Computed values

tetragonal Bi2NiRuTi2 in I-42d, tetragonal
functional: r²SCAN
volume: 19.4 Å^3/atom

Ba2Zn2O2SeTe in P3m1
functional: SevenNet-l3i5 (machine-learned potential)
lowest optical phonon frequency at Γ (imaginary shown as negative): 37.96 cm^-1

MgPdF4 in Cmmm, (010) surface, 10.0 Å film
functional: HSE06
average DOS within approximately ±0.2 eV of the Fermi level: 0.255 states/eV per atom

orthorhombic SnGa2Y5 in Fmmm, orthorhombic, neutral missing yttrium atom (VY) (3-fold site), supercell size: 32 atoms
functional: GGA-PBEsol
remark: doubtful: it relaxed to a cell whose proportions differ from the given one's by over 8%
average DOS within approximately ±0.4 eV of the Fermi level: 0.962 states/eV per atom

orthorhombic Hg2Cd2S2SeTe in Amm2, orthorhombic
functional: r²SCAN
ρ: 6.431 g/cm³
mean nearest-neighbour (NN) spacing: 2.619 Å
cell parameter a: 4.350 Å
cell length b: 8.708 Å
c: 12.22 Å
average distance between Cd and its 4 nearest neighbours: 2.651 Å

tetragonal Ga6MoHf in P4/mmm, tetragonal, titanium atom occupying a hafnium lattice site (TiHf), 1 out of 4
functional: BEEF-vdW
average DOS within approximately ±0.4 eV of the Fermi level: 0.422 states/eV per atom

K5LiSb2 in R-3m, Mg substituting for Li, 1 in 4
functional: HSE12
computed largest energy gap near the Fermi level: 0.803 eV
maximum site-projected spin moment: 0.026 μ_B

ScBiTe3 in R3m, sheet, 1 layer
functional: rVV10
remark: doubtful
electron affinity (EA): 4.70 eV

orthorhombic RuMn5Nb6 in Immm, orthorhombic
functional: r²SCAN
ΔEf: -0.05 eV atom⁻¹

orthorhombic NbHf3CN2 in Imm2, orthorhombic, neutral missing hafnium atom (VHf) (site 2 of 3), 35-atom supercell, elemental reference states
functional: GGA-PBEsol
defect formation energy: 3.24 eV

monoclinic NbTaLu2O8 in C2, monoclinic
functional: SevenNet-l3i5 (machine-learned potential)
modulus of rigidity (Hill average): 64.94 GPa
VRH Young's modulus: 170.7 GPa
ω_max(Γ) of the simulation cell: 789.8 cm^-1
ΔE_mix vs. C2/c LuTaO4 and C2/c LuNbO4: 0.578 meV atom⁻¹
ν (Hill average): 0.314
longitudinal acoustic velocity (polycrystalline average): 5.272 km s⁻¹

tetragonal In3ZnBa in I4mm, tetragonal, neutral boron interstitial (B_i), 25-atom supercell, elemental reference states
functional: r2SCAN+SOC
remark: doubtful: it includes the strain energy of another functional's geometry
defect formation energy: 2.70 eV

tetragonal Ag5Y2Mg in I4/mmm, tetragonal
functional: HSE06
average DOS within approximately ±0.4 eV of the Fermi level: 0.437 states/eV per atom

orthorhombic In2CaO4 in Cmcm, orthorhombic
functional: GGA-PBEsol
average electron effective mass: 0.24 m_0

CdZnTe2 in Pmc21, (110) surface, 11.5 Å film
functional: TASK
ionization energy: 5.48 eV

monoclinic Ag3RbSe2 in C2/m, monoclinic, neutral selenium interstitial (Se_i), supercell size: 36 atoms
functional: HSE06
computed largest energy gap near the Fermi level: 1.179 eV
computed energy gap between occupied and unoccupied states: 1.179 eV

monoclinic TaCl4 in C2/m, monoclinic, neutral missing chlorine atom (VCl) (site 3 of 3), supercell size: 40 atoms
functional: vdW-DF2
total spin magnetic moment of the cell: 0.994 μ_B
maximum site-projected spin moment: 0.325 μ_B

rhombohedral W5V8 in R-3m, rhombohedral, neutral missing tungsten atom (Va_W) (6-fold site), supercell size: 52 atoms, chemical potential limit: V-rich
functional: PET-OMat-S (machine-learned potential)
defect formation energy: 2.02 eV

rhombohedral HfScP2 in R-3m, rhombohedral
functional: SevenNet-l3i5 (machine-learned potential)
ΔEf: -1.41 eV atom⁻¹

orthorhombic AlFe6Si5 in Immm, orthorhombic, (001) surface, 17.5 Å thick
functional: r²SCAN
remark: doubtful: the cells may be in different spin or electronic states, so their differences needn't come from the stated change
average DOS within approximately ±0.2 eV of the Fermi level: 0.383 states/eV per atom

monoclinic Co4Sc3YMg6 in Cm, monoclinic
functional: HSE06
average DOS within approximately ±0.4 eV of the Fermi level: 0.372 states/eV per atom

cubic ReTl2Cl6 in Fm-3m, cubic
functional: HSE06
remark: not the ground state
computed largest energy gap near the Fermi level: 2.596 eV
computed energy gap between occupied and unoccupied states: 2.596 eV
maximum site-projected spin moment: 2.593 μ_B

orthorhombic Ac2CsF7 in Cmmm, orthorhombic
functional: GGA-PBEsol
average electron effective mass: 0.53 m_0

hexagonal MoHfSi in P-62m, hexagonal, (10-10) surface, 18.2 Å thick
functional: r²SCAN
average DOS within approximately ±0.2 eV of the Fermi level: 0.822 states/eV per atom